Calculated properties

According to DFT-r2SCAN, monoclinic NiPtPd$_{8}$Bi$_{2}$ (C2/m) has a mean interatomic distance between platinum and its 12 nearest neighbouring atoms of 2.853 angstrom and a mean interatomic distance between nickel and its 12 nearest neighbouring atoms of 2.803 angstrom.
According to DFT-r2SCAN, orthorhombic Ta$_{4}$Pd$_{3}$Pt$_{3}$ (Cmmm) has a mean interatomic distance between platinum and its 12 nearest neighbouring atoms of 2.832 angstrom.